Crystal, Symmetry, Functional, Magnetic moment [μB per atom]
NbS2Cl2, "Cc, monoclinic", r²SCAN+rVV10, 0.00
KAgH3, "Pm-3m, cubic", r²SCAN, 0.00
NaBiF4 (sodium bismuth fluoride), "P4/mmm, tetragonal", GGA-PBE, 0.00
Li2BeGe, "P63/mmc, hexagonal", r²SCAN, 0.00
Li2FeInO4, Pm, r²SCAN+U, 0.00
Cs2CuHCl6, "C2/m, monoclinic", r²SCAN+rVV10, 0.00
YRh3B2, P6/mmm, r²SCAN, 0.00
LiPdCu6, "I4/mmm, tetragonal", r²SCAN, 0.00
La2RuI2, P-3m1, r²SCAN+rVV10, 0.00
La2NiPt, Amm2, r²SCAN, 0.00
RuSi3As3, "Cm, monoclinic", r²SCAN, 0.00
Ca4Tl3H2, "I4/mmm, tetragonal", r²SCAN+rVV10, 0.00
Ti2Au2Cd9, "I4/mmm, tetragonal", r²SCAN+rVV10, 0.00
CsBa2Au2Cd, P4/mmm, GGA-PBE, 0.00
BaNb2O5, "Pmma, orthorhombic", r²SCAN, 0.00
TeO2 (tellurium dioxide), "P-421m, tetragonal", r²SCAN, 0.00